Computed values

| crystal | theory | formation energy per atom [eV atom⁻¹] |
|---|---|---|
| perovskite NiNaF₃ | r²SCAN+U | -2.61 |